First-principles data

r2SCAN+rVV10 run on amorphous SiO2 with 4.1 OH per 100 Å² of surface, inhibitor layer of CF3C2H4SH (bound by CF3C2H4SH + OH* → C3H4SF3* + H2O), 1.45 nm² cell (remark: this method missed its lab check on layers' densities and losses; one patch of a glass that a learned potential made; the slab has a lower form; this layer may not form) finished: reaction energy per added molecule from 0 to 0.7 per nm² = 0.26 eV, reaction energy per added molecule from 0.7 to 1.4 per nm² = 0.43 eV, reaction energy per added molecule from 1.4 to 2.1 per nm² = 0.33 eV, reaction energy per added molecule from 2.1 to 2.8 per nm² = 0.40 eV
HSE06 run on m-hafnium(IV) oxide, F-on-O substitution, in its lowest form at each charge (remark: not checked against measurements) finished: (0/1-) thermodynamic transition level above the valence band edge = 5.62 eV, pressure derivative of the (0/-1) level position above the valence-band maximum = 12 meV/GPa, pressure coefficient of EC − ε(0/-1) = -12 meV/GPa
r2SCAN run on amorphous-phase InGaZnO4, O atom (bonded to 2 In, 1 Ga and 1 Zn; 3.76 Å from the defect) at interstitial H (charge -1; as a hydroxyl; nearest metals Ga at 2.6 Å, Zn at 2.6 Å, Zn at 2.7 Å, In at 3.0 Å and Ga at 3.2 Å) (remark: not checked against measurements; a learned potential made the glass; it may ionize in a larger cell; metals trap two of the electrons, and in HSE06 such forms are almost never as stable as charge +1; includes a lasting rearrangement of the glass; without the cell's charged background, about 0.2 eV higher per unit of positive charge; with the core hole its sign may differ) finished: O 1s XPS binding energy shift (initial-state approximation) referenced to the mean of all O sites in the defect-free film = 0.46 eV, initial-state ΔBE(O 1s) vs. the same atom without the defect = -0.09 eV
HSE06 run on 4H-carborundum, O-on-C substitution, in its lowest form at each charge (remark: not checked against measurements) finished: (2+/1+) thermodynamic transition level above the valence band edge = 2.07 eV, pressure derivative of the (+2/+1) level position above the valence-band maximum = 17 meV/GPa, pressure coefficient of EC − ε(+2/+1) = -14 meV/GPa
RPBE//rev-vdW-DF2 run on NHNH(ads) → 2 NH(ads) on Rh(211) finished: Ea from the adsorbed reactant = 0.77 eV, apparent activation energy relative to the gas-phase reactant = -0.75 eV
ωB97M(2) with measured sublimation enthalpies and rev-vdW-DF2's formation energy of the solid run on reaction RhH(PF3)4(g) + 2 SiH2I2(g) → RhSi(s) + SiI4(g) + 4 PF3(g) + 5/2 H2(g) (remark: the same calculation in ωB97M-V missed its lab check) finished: ΔH(298 K) of reaction = 0.35 eV
r2SCAN+rVV10 run on SiH3(NMe2) adsorbed on chlorinated rutile TiO2(110), with 2.6 terminal Cl and 2.6 bridging Cl per nm², coverage 0.87 per nm², intact (remark: at best metastable, as a reacted form is lower in r2SCAN+rVV10) finished: energy cost of deforming the surface to its adsorbed geometry = 0.09 eV, E_def(adsorbate) = 0.06 eV, interaction term of the adsorption energy, with adsorbate and surface in their deformed geometries = -1.10 eV, nonlocal vdW term of the adsorption energy = -0.38 eV
HSE06 run on cassiterite (tin(IV) oxide), Ag-on-Sn substitution (remark: a charge may not be stable) finished: minimum stable charge state = -2 e